Calculated properties

Q: What does PBE barriers and bonds in kinetic Monte Carlo give for Rh on Rh(100), at 490 K and 0.003 ML/s?
A: The log10 of the islands per cm² is 12.51 and the seed left bare at 1 ML is 14.2 %.

Task: estimate the r2SCAN+rVV10 result for Cr2BrCl2F (Pm).
Answer: density 3.40 g/cm³, energy above competing phases 95 meV/atom and cohesive energy 3.65 eV/atom

Q: What does r²SCAN give for Na5Ba2LaO6 (Cm)?
A: The energy of formation is -2.2 eV/atom.

Task: estimate the r2SCAN with spin-orbit coupling, ΔSCF scaled to measurement result for BaGe2NaO7Sc (P-1) (ion: Pb2+).
Answer: energy of Pb²⁺'s A band in absorption 4.92 eV